First-principles data

Crystal & Space group & Method & Result & experiment \\
\hline
Np$_2$AcO$_8$ & C2/m & r²SCAN & Np local moment 0.45 μB & - \\
thortveitite-type indium germanate & - & GW (G0W0@r²SCAN) & calculated E$_{gap}$ 4.53 eV & band gap = 4.43 eV \\
Y2Te3 & C2/c & r²SCAN+rVV10 & nearest-neighbour Y–Te distance 3.05 Å & - \\
Ba5P2OSe & Cmc21 & r²SCAN+rVV10 & principal component of the electric field gradient at the oxygen site 1.34 ×10²¹ V/m²; η of the EFG at O 0.83; absolute value of the nuclear quadrupole coupling constant of oxygen 0.827 MHz; frequency of the uppermost O NQR line 0.225 MHz; principal component of the electric field gradient at the selenium site -1.77 ×10²¹ V/m²; η of the EFG at Se 0.10 & - \\